Task: estimate the ωB97M-V/SMD//B3LYP-D4 result for the Si–O bond-breaking reaction in the etching of SiGe oxide by aqueous H₃PO₄ with H₃O⁺, modeled by the Si(OH)₃-OGe(OH)₃ cluster (3 further explicit waters, etchant at 1 mol/L, its parts already together, associative path) (remark: this method missed its lab check).
Answer: Gibbs free energy of the reactant complex relative to the separated reactants at 25 °C 24.8 kJ mol⁻¹, Gibbs free energy at 25 °C of adduct intermediate Int1 referenced to the infinitely separated reactants 45.6 kJ mol⁻¹, G(TS2) − G(separated reactants) for H transfer at 25 °C 61.3 kJ mol⁻¹, Gibbs energy ΔG of the 2nd intermediate (addition complex) relative to the infinitely separated reactants at 25 °C 58.0 kJ mol⁻¹ and ΔGPC relative to isolated reactants (T = 25 °C) 25.7 kJ mol⁻¹

Task: estimate the transition-state theory on rev-vdW-DF2//r²SCAN+rVV10 result for the ligand transfer O* + PCl3 → O-PCl2* + Cl*, which hands Cl to a top Y atom (originally bonded to 5 O) on clean bixbyite Y₂O₃(111) (1.94 nm² cell) (remark: not checked against measurements; a barrierless path may exist; a lower path may exist; the ligand ends on another atom).
Answer: log10(k/s⁻¹) from the adsorbed state at 150 °C 11.3, log10(k/s⁻¹) from the adsorbed state at 250 °C 11.5 and log10(k/s⁻¹) from the adsorbed state at 350 °C 11.7

Q: What does r2SCAN give for Cl on Se's site next to interstitial H in zinc-blende ZnSe in F-43m (charge 0, C2v symmetry, atom: the defect's H, with 2 Zn as neighbours)?
A: The maximum eigenvalue of the atom's 3×3 on-site Hessian block (all other atoms frozen) is 9.69 eV/Å², the on-site force constant along the intermediate principal axis (all other atoms fixed) is 2.29 eV/Å², the self-force constant along the softest principal axis with the rest of the lattice frozen is 1.38 eV/Å² and the H − D isotopic difference in harmonic zero-point vibrational energy (ZPVE) is 54 meV.

Q: What does ωB97M-V/SMD//B3LYP-D4 give for Si(OH)₃–GeH₃ + H2O (aqueous Si–Ge cleavage assisted by NH₃, SiGe cluster model) (3 further explicit waters, etchant at 1 mol/L, associative path) (remark: this method missed its lab check; in ωB97M-V/SMD it lies below a neighboring minimum, so is no barrier from that side)?
A: The G(TS2) − G(separated reactants) for H transfer at 25 °C is 51.9 kJ mol⁻¹ and the ΔG(separated reactants → Si-Ge cleavage TS3) at 25 °C is 40.4 kJ mol⁻¹.

Task: estimate the LAK ΔSCF on r²SCAN geometries result for an O atom (bonded to 4 Hf at 2.03 to 2.81 Å; 3.4 Å from the defect's centre; 4.5 Å into the amorphous HfO2 from the electrode's outer plane) at N on O's site (1.6 Å into the amorphous HfO2 from the electrode's outer plane) in a stack of Ti₃AlC(001)/a-HfO₂/Ti₃AlC(001) stack (remark: atoms' shifts narrowly missed their lab check; one small model of the interface; the stack's own moments are left out; the oxide's binding energies are probably too high).
Answer: O 1s BE (vs. EF, calibrated to one measured line) 530.88 eV

Task: estimate the r²SCAN with semicore states result for an O atom (bonded to 1 In, 1 Ga and 2 Zn at 1.87 to 2.22 Å) in a-InGaZnO (In:Ga:Zn = 2:1:1) (defect-free, quenched sample 8) (remark: such values missed their lab check; a learned potential made the glass; the sign means little, as η is near 1).
Answer: ¹⁷O quadrupolar coupling constant C_Q -3.13 MHz

Task: estimate the HSE06 on r²SCAN geometries result for an In atom (bonded to 6 O; 3.60 Å from the defect) at an O vacancy holding one H (charge +1; as H on metal; the missing O was bonded to 3 In and 1 Ga; nearest metals In at 2.1 Å, In at 2.1 Å, Ga at 2.4 Å, In at 2.6 Å and In at 3.6 Å) in a-InGaO (In:Ga = 3:1) (remark: such values missed their lab check, which had only other elements; a learned potential made the glass).
Answer: indium-115 quadrupolar coupling C_Q 226 MHz

Q: What does LAK on r²SCAN geometries give for an O atom (bonded to 2 In and 1 Ga at 1.81 to 2.15 Å) in amorphous In-Ga oxide (In:Ga = 1:5) (defect-free, quenched sample 5) (remark: such values missed their lab check; a learned potential made the glass; the sign means little, as η is near 1)?
A: The ¹⁷O quadrupolar coupling constant C_Q is -3.63 MHz.

Task: estimate the r2SCAN result for an O atom (bonded to 4 Zn; 2.99 Å from the defect) at an O vacancy holding two H (charge 0; as two H on metals; the missing O was bonded to 1 Ga and 3 Zn; nearest metals Ga at 1.8 Å, Zn at 2.1 Å, Zn at 2.2 Å, Zn at 3.1 Å and Zn at 3.2 Å) in amorphous Ga-Zn oxide (Ga:Zn = 1:2) (remark: such values missed their lab check; a learned potential made the glass; includes a lasting rearrangement of the glass).
Answer: ¹⁷O quadrupolar coupling constant C_Q 1.31 MHz and ηQ 0.51

Task: estimate the rev-vdW-DF2 result for SiH₂I₂(ads) → SiHI₂(ads) + H(ads) on Si-terminated PtSi(011), axes b < a < c, at an Si precoverage of 15.8 nm⁻² (1.58 nm² cell) (remark: this method missed its lab check on clean surfaces' barriers; the surface itself rearranges; the layer rearranges into a lower form than its reference; an adsorbed state may be short-lived; the search may have missed a lower arrangement of the layer).
Answer: ETS − E(separately adsorbed products) 1.74 eV

Q: What does PBEsol on r²SCAN geometries give for Ge migration by the vacancy mechanism in NbN in P-6m2 (on Nb's site, paired with a vacancy of Nb) (remark: the same calculation in r2SCAN missed its lab check)?
A: The diffusion activation energy at constant vacancy concentration is 2.30 eV.

Task: estimate the PBEsol result for the band of the bend of CH bonded to two C (the 5th highest in wavenumber of 9 such; 2 modes per cell) at the reacting site after the step N-H* + SiPh(OMe)3 → N-SiPh(OMe)2* + MeOH on β-Si₃N₄(0001) functionalized with NH₂ at 6.0/nm² and NH at 6.0/nm² (1.5 nm² cell) (remark: not checked against measurements; the product may have lower forms).
Answer: absolute IR intensity A per cell (E-field perpendicular to the surface) 11 km/mol

Q: What does RPBE on r²SCAN+rVV10 geometries give for a wurtzite Al₀.₆₇Sc₀.₃₃N(0001) film sandwiched between Ti-terminated TiN(111) electrodes under short-circuit conditions (8 cation planes thick, ordered alloy with zigzag chains of the rarer cation, rock-salt TiN strained to fit the film, abrupt single-domain model, polarized from bottom to top, with one N vacancy in the outermost layer at the bottom interface, one per 55 Å², neutral cell) (remark: not checked against measurements; the electrode is strained by up to 5.6%)?
A: The uncorrected vacancy formation energy referenced to N₂ at 0 K is 2.51 eV.

Task: estimate the rev-vdW-DF2 result for the Co(CO)₃(NO)/CoAl(110) adsorption system (Al/Co-terminated, 14.3 Al/nm² preadsorbed) (0.91 nm² cell) (remark: the surface itself rearranges; the layer rearranges into a lower form than its reference; an adsorbed state may be short-lived).
Answer: shortest adsorbate-to-substrate Co–Al bond distance 2.50 angstrom, shortest adsorbate-to-substrate N–Al bond distance 1.89 angstrom, shortest adsorbate-to-substrate O–Al bond distance 1.85 angstrom, length of the longest Co-C bond within the adsorbed species 1.80 angstrom, length of the longest C-O bond within the adsorbed species 1.16 angstrom and Co–N bond length in the adsorbate 2.01 angstrom

Task: estimate the r2SCAN result for vacancy-mediated Pt diffusion in trimolybdenum silicide (Mo₃Si) in Pm-3n, No. 223 (on Mo's site, paired with a vacancy of Mo) (remark: this method missed its lab check; an upper bound).
Answer: diffusion activation energy at constant vacancy concentration 1.79 eV

Task: estimate the r²SCAN+rVV10 result for the reaction SiH2Cl* → SiH2* + Cl* (decomposition of an adsorbed fragment; the group's Cl moves to a surface Ge atom that is three or more bonds from its site, and its Si atom bonds to a surface Ge atom that is two bonds from its site) at the two atoms of one dimer (Ge-SiH2Cl and Ge-Cl) on otherwise clean Ge(001)-2×1 with its in-plane lattice constant strained by −1.5% (2.48 nm² cell) (remark: this method missed its lab check on barriers; a state with two lone dangling bonds may have a lower, spin-polarized form; the reference surface relaxed to a lower form).
Answer: forward reaction barrier, Ea,fwd 1.17 eV and barrier for the reverse reaction 0.81 eV